DFT results

ZrRh2Cu [P4/mmm] by HSE12s → volume 14.6 Å³/atom
Ru4Al3Si [Pmmm] by LAK → volume 13.3 Å³/atom
AlIn3N2PAs [P1], -1% uniaxial strain along [001] by HSE06 hybrid DFT → volume 18.8 Å³/atom
ZrCuGaSn [P-1] by HSE06 hybrid DFT → volume 17.9 Å³/atom
BeHgS2 [Pmc2_1] by optPBE-vdW → volume 20.0 Å³/atom
AgHg2GaSe4 [I-42m] by PET-OMat-S (machine-learned potential) → volume 28.2 Å³/atom
Sc2Zr2Ag [I4/mmm] by HSE06 hybrid DFT → volume 22.4 Å³/atom
MoRu2RhAl2 [P4mm] by PET-OMat-S (machine-learned potential) → volume 14.0 Å³/atom